Within VASP (PBEsol with hybrid band edges), BAs:Be ([Be] = 10^18.8 cm⁻³, growth temperature 865 °C, anion share 0.5) is found to have a base-10 logarithm of the hole concentration per cm³ of 18.80, an acceptor ionisation energy of 0.0474 eV, a common logarithm of the solubility per cubic centimeter of 19.13 and a supersaturation of the dopant of -0.152 eV.